Calculated properties

1. C₁₄H₁₁F₂N₃S (P1̄, no. 2): r2SCAN+rVV10 theoretical least direct gap 3.53 eV